Simulation summary

With DFT-r2SCAN, we obtain for the Na-Pd compound NaPd2 (Fd-3m) a formation energy of -0.18 eV per atom. With DFT-PBEsol, we obtain for the Ir-Ga compound IrGa2 (Fm-3m) a formation energy of -0.37 eV per atom.